## GaN(0001)-(2×2):H with N adatoms, neutral B atom on Ga's site, A = 1.05 nm² per surface cell
ωB97M-V//r²SCAN+rVV10 results
remark: r2SCAN+rVV10 missed its lab check; includes a rearrangement of the surface; the dopant has lost some of that site's bonds
segregation energy from the fifth atomic layer to the top atomic layer (a site that bears an adatom) (negative if favourable): 0.06 eV

## clean GaN(0001) surface with gallium adatoms in a (2×2) arrangement, neutral Sn atom on Ga's site, A = 1.05 nm² per surface cell
r²SCAN+rVV10 results
remark: this method missed its lab check; the polar slab has an unscreened field
segregation energy from the fifth atomic layer to the top atomic layer (a site that bears an adatom) (negative if favourable): -2.14 eV
segregation energy from the fifth atomic layer to the top atomic layer (a threefold site) (negative if favourable): -2.12 eV
segregation energy from the fifth to the third atomic layer (negative if favorable): -0.28 eV

## H-covered GaN(0001)-2×2 with N adatoms, neutral Be atom on Ga's site, 1.05 nm² cell
HSE06-D3(BJ)//r²SCAN+rVV10 results
remark: r2SCAN+rVV10 missed its lab check; includes a rearrangement of the surface; may include the trapping of the dopant's carrier; the polar slab has an unscreened field
segregation energy from the fifth atomic layer to the top atomic layer (a site that bears an adatom) (negative if favourable): -1.36 eV
segregation energy from the fifth to the third atomic layer (negative if favorable): -1.10 eV